DFT results

Formula  Space group  Method  Lowest zone-center optical phonon frequency [cm^-1]  Frequency of the highest optical mode at the Γ point (LO–TO splitting included) [cm^-1]
Al2Si2O7  C2/c  r²SCAN+rVV10  129  1184